DFT results

formula & space group & system & theory & remark & result \\
\hline
Li$_2$Sn$_2$S$_3$ & C2/m & - & HSE06 hybrid DFT & - & theoretical band gap 0.72 eV \\
Sr$_3$Mg$_8$Mn(PO$_4$)$_8$ & P-3 & - & PBE0 & - & theoretical least direct gap 6.16 eV; density 3.01 g/cm³; energy above competing phases 13 meV/atom \\
Fe$_5$Co$_6$Ge (100) & Immm & - & r2SCAN meta-GGA & - & work function 4.86 eV \\
TlInSe (10-10) & P31m & - & RPBE & relaxed again into space group P3m1, with a volume 26% larger than its try's & adsorption energy of CO by RPBE -0.03 eV \\
CaLaGa$_3$O$_7$ & P2$_1$ & - & r2SCAN meta-GGA & - & theoretical band gap 3.96 eV \\
AgSn$_2$As$_3$ (13-1) & Cc & - & r²SCAN+rVV10 & - & surface energy 0.69 J/m² \\
Fe$_4$Ni$_3$ (01-1) & P-1 & - & r2SCAN meta-GGA & - & surface energy 2.45 J/m² \\
tetradymite (Bi$_2$Te$_2$S) & - & - & r2SCAN meta-GGA & - & density-of-states mass of the electrons 0.12 mₑ; density-of-states mass of the holes 0.15 mₑ; mean hole mass in r2SCAN 0.17 mₑ; electrons' least distance to the next band, among the states near their edge 0.63 eV; electron mass in the lightest direction 0.11 mₑ; electron mass in the heaviest direction 0.19 mₑ \\
SmRhIn & P-62m & - & r2SCAN meta-GGA & - & shear modulus 33 GPa; Young's modulus 89 GPa \\
HfVAs & Pnma & (210) surface & r2SCAN meta-GGA & on (210), next to Hf and V & energy of CH4's fragments side by side in r2SCAN -1.19 eV \\
Co3Ru & Fm-3m & - & r2SCAN meta-GGA & - & mean energy of a set of vacancies 1.44 eV \\
CaSm$_{16}$Zn$_7$Sb$_{32}$ & I-42m & - & r²SCAN+rVV10 & - & formation energy -0.85 eV per atom \\